Simulation summary

Formula & Space group & System & Functional & Surface energy [J/m2] \\
\hline
InHg$_{2}$CuSe$_{4}$ & No. 121 & (102) surface plane & r2SCAN & 0.32 \\
Cu$_{2}$AgSbTe$_{4}$ & No. 121 & (103) surface plane & r²SCAN+rVV10 & 0.45 \\